AuCoIn$_2$Sn$_6$ (space group #5)
functional: PBEsol
mean distance between the cobalt site and the 8 closest atoms: 2.658 Å

Cr3CoAs4 (space group P2/m)
functional: PBEsol
mean distance between the cobalt site and the 8 closest atoms: 2.480 Å

PtCoGeSi (space group #11)
functional: PBE
mean distance between the cobalt site and the 8 closest atoms: 2.465 Å

CoNiSi4 (space group C2/m)
functional: PBE
mean distance between the cobalt site and the 8 closest atoms: 2.317 Å